Calculated properties

Within LDA on r2SCAN+rVV10 geometries, a free-standing (10-10) film of 6 cation layers cut from wurtzite (P63mc) AlN (at +2% biaxial strain, bare) (remark: not checked against measurements) is found to have a surface energy (mean of both faces, relative to the equally strained crystal) of 2.19 J/m2, an energy relative to the bulk wurtzite (P63mc) phase without strain of 391.9 meV per cation, an energy of the equally strained crystal that it was cut from relative to the bulk wurtzite (P63mc) phase without strain of 26.6 meV per cation and an abs. face-to-face vacuum-level offset of 0.00 eV.